First-principles data

Task: estimate the PBEsol on HSE06 geometries result for interstitial O (charge 0; 1.0 Å into the amorphous HfO2 from the interface; nearest its centre are O at 0.0 Å, O at 1.4 Å and Zn at 2.1 Å) in a stack of amorphous HfO<sub>2</sub>/amorphous In<sub>3</sub>GaZn<sub>2</sub>O<sub>8</sub> heterostructure (remark: atoms' shifts narrowly missed their lab check; one small model of the interface).
Answer: initial-state O 1s binding energy shift due to the defect, for a single atom 3.0 Å from the defect centre -0.11 eV, defect-induced O 1s XPS binding energy shift in the initial-state approximation for the one atom of the lower-valued of 2 types located 3.1 Å from the center of the defect -0.13 eV, initial-state ΔBE(O 1s) due to the defect (single atom, higher ΔBE of 2 site types 3.1 Å from defect center) -0.05 eV, defect-induced O 1s XPS binding energy shift in the initial-state approximation for the one atom of the lower-valued of 2 types located 3.2 Å from the center of the defect 0.10 eV, initial-state ΔBE(O 1s) due to the defect (single atom, higher ΔBE of 2 site types 3.2 Å from defect center) 0.17 eV and initial-state O 1s binding energy shift due to the defect, for a single atom 3.3 Å from the defect centre -0.04 eV

Task: estimate the PBEsol on HSE06 geometries result for an O vacancy (charge +2; 2.7 Å into the amorphous Al2O3 from the interface at the Ga face (0001) of Al0.25Ga0.75N; nearest its centre are O at 1.5 Å, Al at 1.7 Å and Al at 1.9 Å) in a stack of Al<sub>2</sub>O<sub>3</sub> on (0001)-oriented Al<sub>0.25</sub>Ga<sub>0.75</sub>N (remark: atoms' shifts narrowly missed their lab check; one small model of the interface; the glass has partly ordered).
Answer: initial-state O 1s binding energy shift due to the defect, for a single atom 1.5 Å from the defect centre 2.50 eV, initial-state Al 2p binding energy shift due to the defect, for a single atom 1.7 Å from the defect centre 1.37 eV, initial-state Al 2p binding energy shift due to the defect, for a single atom 1.9 Å from the defect centre 0.91 eV, initial-state O 1s binding energy shift due to the defect, for a single atom 1.9 Å from the defect centre 1.87 eV, initial-state Al 2p binding energy shift due to the defect, for a single atom 2.1 Å from the defect centre 1.16 eV and initial-state O 1s binding energy shift due to the defect, for a single atom 2.1 Å from the defect centre 0.97 eV

Task: estimate the PBEsol on r2SCAN geometries result for Si on Hf's site (3.1 Å into the monoclinic HfO2(010) from the electrode's outer plane; nearest its centre are Si at 0.0 Å, O at 1.6 Å and O at 1.6 Å) in a stack of monoclinic HfO2(010) between TiN(001) electrodes (remark: atoms' shifts narrowly missed their lab check; one small model of the interface; the stack has a lower, rebuilt form; includes a wider rearrangement of the stack).
Answer: defect-induced O 1s XPS binding energy shift in the initial-state approximation for the one atom of the lower-valued of 2 types located 1.6 Å from the center of the defect 0.46 eV, initial-state ΔBE(O 1s) due to the defect (single atom, higher ΔBE of 2 site types 1.6 Å from defect center) 0.65 eV, defect-induced O 1s XPS binding energy shift in the initial-state approximation for the one atom of the lower-valued of 2 types located 1.7 Å from the center of the defect 0.54 eV, initial-state ΔBE(O 1s) due to the defect (single atom, higher ΔBE of 2 site types 1.7 Å from defect center) 0.61 eV, initial-state O 1s binding energy shift due to the defect, for a single atom 2.8 Å from the defect centre -0.04 eV and initial-state Hf 4f binding energy shift due to the defect, for a single atom 3.2 Å from the defect centre 0.66 eV

Task: estimate the PBEsol on HSE06 geometries result for an O vacancy with added 2 H (charge +4; 1.7 Å into the amorphous Al2O3 from the interface at the Ga face (0001) of GaN; nearest its centre are O at 1.0 Å, Al at 1.4 Å and H at 2.0 Å) in a stack of Al<sub>2</sub>O<sub>3</sub> on (0001)-oriented GaN (remark: atoms' shifts narrowly missed their lab check; one small model of the interface; the glass has partly ordered; includes a wider rearrangement of the stack; the passivant doesn't stay bonded at the defect).
Answer: initial-state O 1s binding energy shift due to the defect, for a single atom 2.7 Å from the defect centre 1.36 eV, initial-state O 1s binding energy shift due to the defect, for a single atom 2.9 Å from the defect centre 2.03 eV, initial-state Ga 2p binding energy shift due to the defect, for a single atom 3.2 Å from the defect centre 2.16 eV, initial-state O 1s binding energy shift due to the defect, for a single atom 3.3 Å from the defect centre 1.50 eV, initial-state N 1s binding energy shift due to the defect, for a single atom 3.6 Å from the defect centre 1.70 eV and initial-state Ga 2p binding energy shift due to the defect, for a single atom 3.6 Å from the defect centre 1.49 eV

Q: What does PBEsol on HSE06 geometries give for an O vacancy (charge 0; 2.2 Å into the amorphous SiO2 from the Si/SiO2 interface at the channel's upper face; nearest its centre are Si at 1.2 Å, Si at 1.4 Å and O at 2.2 Å) in a stack of ZrO2/SiO2 on Si(001) (remark: atoms' shifts narrowly missed their lab check; one small model of the interface)?
A: The initial-state O 1s binding energy shift due to the defect, for a single atom 2.8 Å from the defect centre is -0.04 eV, the mean initial-state Si 2p core-electron binding energy shift (ΔCEBE) induced by the defect on 2 atoms lying 3.4 Å from its centre is -0.03 eV, the initial-state Si 2p binding energy shift due to the defect, for a single atom 3.5 Å from the defect centre is 0.06 eV, the initial-state O 1s binding energy shift due to the defect, for a single atom 3.7 Å from the defect centre is -0.01 eV, the mean initial-state O 1s core-electron binding energy shift (ΔCEBE) induced by the defect on 2 atoms lying 3.8 Å from its centre is -0.04 eV and the mean initial-state Si 2p core-electron binding energy shift (ΔCEBE) induced by the defect on 2 atoms lying 3.8 Å from its centre is 0.07 eV.

Q: What does PBEsol on HSE06 geometries give for an O vacancy (charge +2; 3.5 Å into the amorphous La2O3 from the interface; nearest its centre are O at 2.2 Å, O at 2.4 Å and La at 2.6 Å) in a stack of amorphous La2O3 on amorphous HfO2 (remark: atoms' shifts narrowly missed their lab check; one small model of the interface; includes a wider rearrangement of the stack)?
A: The initial-state O 1s binding energy shift due to the defect, for a single atom 2.2 Å from the defect centre is 0.26 eV, the initial-state O 1s binding energy shift due to the defect, for a single atom 2.4 Å from the defect centre is 0.12 eV, the defect-induced La 3d XPS binding energy shift in the initial-state approximation for the one atom of the lower-valued of 2 types located 2.6 Å from the center of the defect is 0.04 eV, the initial-state ΔBE(La 3d) due to the defect (single atom, higher ΔBE of 2 site types 2.6 Å from defect center) is 0.26 eV, the initial-state La 3d binding energy shift due to the defect, for a single atom 2.8 Å from the defect centre is 0.19 eV and the initial-state La 3d binding energy shift due to the defect, for a single atom 3.0 Å from the defect centre is 0.20 eV.

Q: What does PBEsol on HSE06+D3(BJ) geometries give for an O dangling bond (backed by two Al) (charge -1; 1.5 Å into the amorphous Al2O3 from the interface; nearest its centre are O at 0.0 Å, Al at 1.7 Å and Al at 1.7 Å) in a stack of non-crystalline Al<sub>2</sub>O<sub>3</sub> on top of a single WSe<sub>2</sub> monolayer (remark: atoms' shifts narrowly missed their lab check; one small model of the interface)?
A: The initial-state O 1s binding energy shift due to the defect, for a single atom 0.0 Å from the defect centre is -3.24 eV, the defect-induced Al 2p XPS binding energy shift in the initial-state approximation for the one atom of the lower-valued of 2 types located 1.7 Å from the center of the defect is -1.31 eV, the initial-state ΔBE(Al 2p) due to the defect (single atom, higher ΔBE of 2 site types 1.7 Å from defect center) is -1.11 eV, the initial-state O 1s binding energy shift due to the defect, for a single atom 2.7 Å from the defect centre is -0.60 eV, the defect-induced O 1s XPS binding energy shift in the initial-state approximation for the one atom of the lower-valued of 2 types located 2.8 Å from the center of the defect is -0.67 eV and the initial-state ΔBE(O 1s) due to the defect (single atom, higher ΔBE of 2 site types 2.8 Å from defect center) is -0.44 eV.

Task: estimate the PBEsol on HSE06+D3(BJ) geometries result for an O dangling bond (backed by three Hf) (charge +1; 1.5 Å into the amorphous HfO2 from the interface; nearest its centre are O at 0.0 Å, O at 1.5 Å and Hf at 2.2 Å) in a stack of non-crystalline HfO<sub>2</sub> on top of a single MoS<sub>2</sub> monolayer (remark: atoms' shifts narrowly missed their lab check; one small model of the interface; the defect has rebonded away from its first site).
Answer: initial-state O 1s binding energy shift due to the defect, for a single atom 0.0 Å from the defect centre 2.07 eV, initial-state O 1s binding energy shift due to the defect, for a single atom 1.5 Å from the defect centre 3.22 eV, initial-state Hf 4f binding energy shift due to the defect, for a single atom 2.2 Å from the defect centre 0.18 eV, initial-state Hf 4f binding energy shift due to the defect, for a single atom 2.3 Å from the defect centre 0.11 eV, initial-state O 1s binding energy shift due to the defect, for a single atom 2.7 Å from the defect centre 0.21 eV and defect-induced O 1s XPS binding energy shift in the initial-state approximation for the one atom of the lower-valued of 2 types located 2.9 Å from the center of the defect 0.16 eV

Q: What does PBEsol on HSE06 geometries give for an O vacancy (charge +2; 0.8 Å into the β-Ga2O3 from the interface; nearest its centre are O at 1.9 Å, Ga at 2.2 Å and Ga at 2.3 Å) in a stack of amorphous Al2O3 on β-Ga2O3(-201) (remark: atoms' shifts narrowly missed their lab check; one small model of the interface; the glass has partly ordered; includes a wider rearrangement of the stack)?
A: The defect-induced O 1s XPS binding energy shift in the initial-state approximation for the one atom of the lower-valued of 2 types located 3.2 Å from the center of the defect is 0.44 eV, the initial-state ΔBE(O 1s) due to the defect (single atom, higher ΔBE of 2 site types 3.2 Å from defect center) is 0.51 eV, the initial-state O 1s binding energy shift due to the defect, for a single atom 3.3 Å from the defect centre is 0.61 eV, the initial-state Ga 2p binding energy shift due to the defect, for a single atom 3.3 Å from the defect centre is 0.54 eV and the initial-state Ga 2p binding energy shift due to the defect, for a single atom 3.6 Å from the defect centre is 0.46 eV.

Task: estimate the PBEsol on HSE06 geometries result for an O vacancy (charge +2; 3.0 Å into the amorphous SiO2 from the interface; nearest its centre are O at 2.4 Å, O at 2.6 Å and Si at 2.6 Å) in a stack of layer of (100)-oriented o-Hf<sub>0.5</sub>Zr<sub>0.5</sub>O<sub>2</sub> with an amorphous SiO<sub>2</sub> underlayer (remark: atoms' shifts narrowly missed their lab check; one small model of the interface; the alloy is an ordered stand-in).
Answer: initial-state ΔBE(O 1s) due to the defect (single atom, higher ΔBE of 2 site types 3.4 Å from defect center) 0.72 eV, initial-state Si 2p binding energy shift due to the defect, for a single atom 3.4 Å from the defect centre 0.49 eV, initial-state O 1s binding energy shift due to the defect, for a single atom 3.6 Å from the defect centre 0.42 eV and initial-state Si 2p binding energy shift due to the defect, for a single atom 3.8 Å from the defect centre 0.53 eV

Q: What does PBEsol on HSE06 geometries give for an O vacancy with added N (charge +1; 2.2 Å into the amorphous InGaZnO4 from the interface; nearest its centre are N at 0.0 Å, O at 1.4 Å and Ga at 1.9 Å) in a stack of amorphous SiO<sub>2</sub> on an amorphous InGaZnO<sub>4</sub> substrate (structural model 2) (remark: atoms' shifts narrowly missed their lab check; one small model of the interface; includes a wider rearrangement of the stack; atoms move off their sites)?
A: The initial-state O 1s binding energy shift due to the defect, for a single atom 1.4 Å from the defect centre is 0.68 eV, the initial-state Ga 2p binding energy shift due to the defect, for a single atom 1.9 Å from the defect centre is 0.62 eV, the initial-state Zn 2p binding energy shift due to the defect, for a single atom 2.0 Å from the defect centre is 0.32 eV, the initial-state In 3d binding energy shift due to the defect, for a single atom 2.2 Å from the defect centre is 0.01 eV, the initial-state O 1s binding energy shift due to the defect, for a single atom 2.8 Å from the defect centre is 1.03 eV and the initial-state O 1s binding energy shift due to the defect, for a single atom 2.9 Å from the defect centre is 0.04 eV.

Q: What does PBEsol on HSE06 geometries give for an O vacancy (charge 0; 5.6 Å into the amorphous ZrO2 from the interface; nearest its centre are Zr at 2.3 Å, O at 2.3 Å and Zr at 2.3 Å) in a stack of amorphous ZrO<sub>2</sub>/amorphous Al<sub>2</sub>O<sub>3</sub> heterostructure (remark: atoms' shifts narrowly missed their lab check; one small model of the interface)?
A: The defect-induced O 1s XPS binding energy shift in the initial-state approximation for the one atom of the lower-valued of 2 types located 2.9 Å from the center of the defect is -0.06 eV, the initial-state ΔBE(O 1s) due to the defect (single atom, higher ΔBE of 2 site types 2.9 Å from defect center) is 0.05 eV, the initial-state O 1s binding energy shift due to the defect, for a single atom 3.0 Å from the defect centre is 0.05 eV, the initial-state O 1s binding energy shift due to the defect, for a single atom 3.1 Å from the defect centre is -0.03 eV, the initial-state Zr 3d binding energy shift due to the defect, for a single atom 3.1 Å from the defect centre is -0.20 eV and the defect-induced O 1s XPS binding energy shift in the initial-state approximation for the one atom of the lower-valued of 2 types located 3.3 Å from the center of the defect is -0.08 eV.